First-principles data

[r2SCAN] CuMg8Zn6AlSe16 (I-42m): volume = 24.4 Å³ per atom
[r2SCAN] CsTa8B2Te8 (P4/m): volume = 26.7 Å³ per atom
[r2SCAN] RbK2Tl2In2I7 (I4/mmm): volume = 44.6 Å³ per atom
[HSE06] cubic ZrV2O7 (Pa-3): volume = 17.6 Å³ per atom
[r2SCAN] Ba4Ni21Ga11 (Pmm2): volume = 15.9 Å³ per atom
[HSE06] Ag2Cd2P3S9 (R32): volume = 25.8 Å³ per atom
[r2SCAN] Na3HgRu4O12 (R3): volume = 12.4 Å³ per atom
[r²SCAN+U] Sr2FeCrO5 (Pmc21): volume = 13.4 Å³ per atom
[r2SCAN] ThMn7Pt23Au (Amm2): volume = 15.6 Å³ per atom
[r2SCAN] BaCu2Si (P63/mmc): volume = 21.2 Å³ per atom
[r2SCAN] Y3Zr2InSn2 (Cmcm): volume = 26.3 Å³ per atom
[r2SCAN] NiZnAs (P4/nmm): volume = 14.3 Å³ per atom